First-principles data

crystal; symmetry; system; functional; remark; result
MgZn2SSe2; Imm2; (010) face, 10.0-Å-thick slab; N12; -; ionization potential 5.65 eV
TaCuGaAl; Pmmm; neutral Cu-on-Ta antisite defect, 32-site supercell; r²SCAN+SOC; -; density of states within about 0.4 eV of the Fermi level 0.267 states/eV per atom
AuI; Cmme; S substituting for I, 1 in 16; rVV10; doubtful: the moment doesn't fit the electron count, so bands are partly filled on this k-mesh; "net spin moment of the cell 0.666 μB; largest spin moment on one atom 0.273 μB"
Bi5SbS4Te5; Cm; nanosheet, 1-layer slab; rVV10; -; cleavage energy 0.38 J/m2